We ran r2SCAN on MgCdRh₈Zn₄Sn₂ in #139 and found that its E_form is -0.49 eV per atom.
We ran PET-OMat-S (machine-learned potential) on Ag₃Cu₃Ga₂ intermetallic in #47 and found that its E_form is 0.01 eV per atom.
We ran LAK on A15 Nb₃Ir and found that its E_form is -0.55 eV per atom.
We ran MACE-MPA-0 (machine-learned potential) on the lanthanum gold zinc antimonide LaAu₂ZnSb in #129 and found that its E_form is -0.59 eV per atom.
When BaCaF2 in R-3m is calculated with MS-B86bl, the E_form is -2.80 eV per atom.
We ran MACE-MPA-0 (machine-learned potential) on FeCu2Al4 in R3m and found that its E_form is -0.25 eV per atom.
When BiSeI in P21/m is calculated with r2SCAN+D3(BJ), the E_form is -0.61 eV per atom. In experiments on BiSeI (Pnma), the formation enthalpy is -27.2 kcal/mol (vapour pressure measurement).
When CoCu5Ni2 in I4/mmm is calculated with r2SCAN, the E_form is 0.10 eV per atom.